| Formula | Theory | Optical permittivity ε_opt | Optical refractive index | Birefringence magnitude | Normal-incidence reflectance below the band gap | Optical polarizability [Å³ per formula unit] | measured |
|---|---|---|---|---|---|---|---|
| alpha-quartz silicon dioxide | HSE06 | 2.34 | 1.53 | 0.009 | 0.044 | 2.80 | electronic permittivity 2.4 (α-quartz), refractive index 1.55 (quartz, average index), size of the birefringence 0.009 (quartz, amethyst quartz) |